First-principles data

According to r2SCAN, against HSE06's band edges, interstitial fluorine in B-type Sc$_{2}$O$_{3}$ has a donor energy level below the bottom of the conduction band of 3.52 eV and an acceptor level position above E$_{v}$ of 1.71 eV.
At the r2SCAN, against HSE06's band edges level, interstitial hydrogen in wurtz-kesterite Cu$_{2}$ZnSiS$_{4}$ shows a donor energy level below the bottom of the conduction band of 1.75 eV, an energy separation between the deepest defect level and the nearest band edge of 1.31 eV, an acceptor level position above E$_{v}$ of 1.31 eV and a defect formation energy of interstitial hydrogen in the +1 charge state for E$_{F}$ at the top of the valence band of 0.77 eV.
At the r2SCAN, against HSE06's band edges level, interstitial chlorine in ordered Ga$_{0.5}$Al$_{1.5}$O$_{3}$ (No. 148) shows a donor energy level below the bottom of the conduction band of 3.30 eV, an acceptor level position above E$_{v}$ of 3.56 eV and an energy separation between the deepest defect level and the nearest band edge of 3.30 eV.
At the r2SCAN+rVV10, against HSE06's band edges level, interstitial hydrogen in zinc blende Ge$_{0.5}$Si$_{0.5}$ shows a donor energy level below the bottom of the conduction band of 0.68 eV, an acceptor level position above E$_{v}$ of 0.41 eV, an energy separation between the deepest defect level and the nearest band edge of 0.41 eV and a defect formation energy of interstitial hydrogen in the +1 charge state for E$_{F}$ at the top of the valence band of 1.78 eV.
At the r2SCAN+rVV10, against HSE06's band edges level, interstitial H in ReTeSe (P-1) shows a donor energy level below the bottom of the conduction band of 0.15 eV, an acceptor level position above E$_{v}$ of 1.03 eV, an energy separation between the deepest defect level and the nearest band edge of 0.15 eV and a defect formation energy of interstitial hydrogen in the +1 charge state for E$_{F}$ at the top of the valence band of 0.88 eV.
According to r2SCAN, against HSE06's band edges, a potassium substitutional on barium in Ba$_{3}$PtZrSe$_{2}$S$_{4}$ (No. 14) has a donor energy level below the bottom of the conduction band of 2.01 eV, an energy separation between the deepest defect level and the nearest band edge of 0.47 eV, an acceptor level position above E$_{v}$ of 0.47 eV, a defect capture barrier E$_{b}$ (classical) of 1.17 eV and an acceptor-related emission peak energy of 1.53 eV.
At the r2SCAN, against HSE06's band edges level, a boron substitutional on silicon in Ac$_{3}$Si$_{6}$N$_{11}$ (No. 113) shows a donor energy level below the bottom of the conduction band of 3.35 eV, an energy separation between the deepest defect level and the nearest band edge of 1.03 eV and a boron acceptor binding energy relative to the top of the valence band of 1.03 eV.
At the r2SCAN, against HSE06's band edges level, interstitial hydrogen in Zn$_{3}$Te$_{2}$Se (No. 119) shows a donor energy level below the bottom of the conduction band of 0.88 eV, an acceptor level position above E$_{v}$ of 1.17 eV, an energy separation between the deepest defect level and the nearest band edge of 0.88 eV and a defect formation energy of interstitial hydrogen in the +1 charge state for E$_{F}$ at the top of the valence band of 0.96 eV.